Simulation summary

Task: estimate the r2SCAN result for Ag6Zn6In intermetallic (P6/mmm).
Answer: electrons per atom (filled shells, Ag 4d) 9.9, band centre from the Fermi level (filled shells, Ag 4d) -5.16 eV, electrons per atom (filled shells, Zn 3d) 10, band centre from the Fermi level (filled shells, Zn 3d) -7.84 eV, electrons per atom (filled shells, In 5s) 1.6 and band centre from the Fermi level (filled shells, In 5s) -5.26 eV

Q: What does r2SCAN give for Sc3MgPt4 intermetallic (P4/mmm)?
A: The electrons per atom (filled shells, Sc 3d) is 1.8, the band centre from the Fermi level (filled shells, Sc 3d) is -3.14 eV, the electrons per atom (filled shells, Pt 5d) is 9.1 and the band centre from the Fermi level (filled shells, Pt 5d) is -3.72 eV.

Task: estimate the r2SCAN result for Ac2MgRhO6 (P21/c).
Answer: electrons per atom (filled shells, Rh 4d) 6.9, band centre from the Fermi level (filled shells, Rh 4d) -3.49 eV, electrons per atom (filled shells, Ac 6d) 1.1, band centre from the Fermi level (filled shells, Ac 6d) -3.62 eV, electrons per atom (filled shells, Ac 5f) 0.4 and band centre from the Fermi level (filled shells, Ac 5f) -3.27 eV

Q: What does r2SCAN give for CaZnAl intermetallic (R-3m)?
A: The electrons per atom (filled shells, Zn 3d) is 10, the band centre from the Fermi level (filled shells, Zn 3d) is -7.40 eV, the electrons per atom (filled shells, Al 3p) is 2.9 and the band centre from the Fermi level (filled shells, Al 3p) is -2.67 eV.

Q: What does r2SCAN give for Ti2CuZn5 intermetallic (I4/mmm)?
A: The electrons per atom (filled shells, Ti 3d) is 3.2, the band centre from the Fermi level (filled shells, Ti 3d) is -1.59 eV, the electrons per atom (filled shells, Cu 3d) is 9.8, the band centre from the Fermi level (filled shells, Cu 3d) is -3.31 eV, the electrons per atom (filled shells, Zn 3d) is 10 and the band centre from the Fermi level (filled shells, Zn 3d) is -7.60 eV.

Task: estimate the r2SCAN result for palladium zinc silicide (Pd6Zn5Si) (Immm).
Answer: electrons per atom (filled shells, Pd 4d) 9.5, band centre from the Fermi level (filled shells, Pd 4d) -3.69 eV, electrons per atom (filled shells, Zn 3d) 10, band centre from the Fermi level (filled shells, Zn 3d) -7.69 eV, electrons per atom (filled shells, Si 3p) 3.0 and band centre from the Fermi level (filled shells, Si 3p) -4.65 eV

Q: What does r2SCAN give for V12Sn3Si (Pmmm)?
A: The electrons per atom (filled shells, V 3d) is 4.0, the band centre from the Fermi level (filled shells, V 3d) is -1.47 eV, the electrons per atom (filled shells, Sn 5s) is 1.3, the band centre from the Fermi level (filled shells, Sn 5s) is -8.61 eV, the electrons per atom (filled shells, Sn 5p) is 3.3 and the band centre from the Fermi level (filled shells, Sn 5p) is -3.43 eV.

Q: What does r2SCAN give for MgNb2Ru3 (P4/mmm)?
A: The electrons per atom (filled shells, Nb 4d) is 4.0, the band centre from the Fermi level (filled shells, Nb 4d) is -3.59 eV, the electrons per atom (filled shells, Ru 4d) is 7.4 and the band centre from the Fermi level (filled shells, Ru 4d) is -3.03 eV.

Q: What does r2SCAN give for Mn12Fe17 intermetallic (I-43m)?
A: The electrons per atom (filled shells, Mn 3d) is 5.8, the band centre from the Fermi level (filled shells, Mn 3d) is -2.80 eV, the electrons per atom (filled shells, Fe 3d) is 6.7 and the band centre from the Fermi level (filled shells, Fe 3d) is -2.77 eV.

Q: What does r2SCAN give for Sc4Pd15Bi intermetallic (P4/mmm)?
A: The electrons per atom (filled shells, Bi 6p) is 2.9 and the band centre from the Fermi level (filled shells, Bi 6p) is -4.64 eV.

Task: estimate the r2SCAN result for LaCuAl intermetallic (P2_1/c).
Answer: electrons per atom (filled shells, Al 3p) 2.3 and band centre from the Fermi level (filled shells, Al 3p) -2.08 eV

Q: What does r2SCAN give for ScPd15Cu4 (P4/mmm)?
A: The electrons per atom (filled shells, Sc 3d) is 1.7, the band centre from the Fermi level (filled shells, Sc 3d) is -2.75 eV, the electrons per atom (filled shells, Pd 4d) is 9.3, the band centre from the Fermi level (filled shells, Pd 4d) is -2.69 eV, the electrons per atom (filled shells, Cu 3d) is 9.8 and the band centre from the Fermi level (filled shells, Cu 3d) is -2.07 eV.

Task: estimate the r²SCAN+rVV10 result for Ba3AcInS6 (R-3c).
Answer: electrons per atom (filled shells, Ac 5f) 0.5, band centre from the valence band top (filled shells, Ac 5f) -2.17 eV, electrons per atom (filled shells, S 3p) 5.0 and band centre from the valence band top (filled shells, S 3p) -1.26 eV

Q: What does r2SCAN give for La3Ni3Bi4 intermetallic (I-43d)?
A: The electrons per atom (filled shells, La 5d) is 2.3, the band centre from the Fermi level (filled shells, La 5d) is -2.05 eV, the electrons per atom (filled shells, La 4f) is 0.2, the band centre from the Fermi level (filled shells, La 4f) is -1.29 eV, the electrons per atom (filled shells, Ni 3d) is 8.9 and the band centre from the Fermi level (filled shells, Ni 3d) is -1.30 eV.

Q: What does r2SCAN give for Co2Pd intermetallic (P-3m1)?
A: The electrons per atom (filled shells, Co 3d) is 7.7, the band centre from the Fermi level (filled shells, Co 3d) is -2.71 eV, the electrons per atom (filled shells, Pd 4d) is 9.3 and the band centre from the Fermi level (filled shells, Pd 4d) is -3.47 eV.

Task: estimate the r2SCAN result for MgBa4Ge2N6 (Fddd).
Answer: electrons per atom (filled shells, N 2p) 4.6 and band centre from the valence band top (filled shells, N 2p) -1.58 eV

Q: What does r2SCAN give for BaIn4Ga2 intermetallic (Cmmm)?
A: The electrons per atom (filled shells, Ga 4s) is 1.2, the band centre from the Fermi level (filled shells, Ga 4s) is -6.14 eV, the electrons per atom (filled shells, Ga 4p) is 2.3 and the band centre from the Fermi level (filled shells, Ga 4p) is -3.07 eV.

Task: estimate the r²SCAN+rVV10 result for RbSnClF2 (Cm).
Answer: electrons per atom (filled shells, Rb 4p) 6.0, band centre from the valence band top (filled shells, Rb 4p) -9.36 eV, electrons per atom (filled shells, Sn 5s) 1.7, band centre from the valence band top (filled shells, Sn 5s) -3.56 eV, electrons per atom (filled shells, Sn 5p) 1.0 and band centre from the valence band top (filled shells, Sn 5p) -2.93 eV

Q: What does r²SCAN+rVV10 give for C14H16FeN2O6 (P21/c)?
A: The electrons per atom (filled shells, N 2p) is 3.2, the band centre from the valence band top (filled shells, N 2p) is -6.03 eV, the electrons per atom (filled shells, H 1s) is 0.6, the band centre from the valence band top (filled shells, H 1s) is -7.88 eV, the electrons per atom (filled shells, Fe 3d) is 6.1 and the band centre from the valence band top (filled shells, Fe 3d) is -3.33 eV.

Task: estimate the r2SCAN result for HfRh2Pt8 (C2/m).
Answer: electrons per atom (filled shells, Hf 5d) 2.9, band centre from the Fermi level (filled shells, Hf 5d) -3.86 eV, electrons per atom (filled shells, Rh 4d) 8.2, band centre from the Fermi level (filled shells, Rh 4d) -2.59 eV, electrons per atom (filled shells, Pt 5d) 8.9 and band centre from the Fermi level (filled shells, Pt 5d) -3.55 eV

Q: What does r2SCAN give for Cu3Zn7 intermetallic (C2/m)?
A: The electrons per atom (filled shells, Cu 3d) is 9.8, the band centre from the Fermi level (filled shells, Cu 3d) is -3.63 eV, the electrons per atom (filled shells, Zn 3d) is 10 and the band centre from the Fermi level (filled shells, Zn 3d) is -8.06 eV.

Task: estimate the r²SCAN+rVV10 result for PbEuBr4 (R-3m).
Answer: electrons per atom (filled shells, Pb 6s) 1.9, band centre from the Fermi level (filled shells, Pb 6s) -9.24 eV, electrons per atom (filled shells, Pb 6p) 1.3, electrons per atom (filled shells, Eu 5d) 1.2, electrons per atom (filled shells, Eu 4f) 7.0 and band centre from the Fermi level (filled shells, Eu 4f) -0.19 eV

Task: estimate the r2SCAN result for Y4Cu3In intermetallic (R-3m).
Answer: electrons per atom (filled shells, In 5p) 2.6 and band centre from the Fermi level (filled shells, In 5p) -1.98 eV

Task: estimate the r²SCAN+rVV10 result for thallium cerium manganese sulfide (Tl3Ce2MnS6) (C2/m).
Answer: electrons per atom (filled shells, Mn 3d) 5.3, band centre from the Fermi level (filled shells, Mn 3d) -3.07 eV, electrons per atom (filled shells, S 3p) 4.6 and band centre from the Fermi level (filled shells, S 3p) -2.67 eV